Calculated properties

With a constant relaxation time in r²SCAN with spin-orbit coupling, we obtain for Cs2PtI6 (Fm-3m) (temperature: 300, doping: 20) a thermopower at room temperature for electron doping of 10²⁰ cm⁻³ within the constant scattering time approximation of -105 μV K⁻¹ and a S (p-type, 10²⁰ cm⁻³, 300 K, constant τ) of 191 μV K⁻¹. Calculations on Hg3TeS2 (Imm2) (temperature: 300, doping: 20) with a constant relaxation time in r²SCAN with spin-orbit coupling yield a thermopower at room temperature for electron doping of 10²⁰ cm⁻³ within the constant scattering time approximation of -24 μV K⁻¹ and a S (p-type, 10²⁰ cm⁻³, 300 K, constant τ) of 110 μV K⁻¹.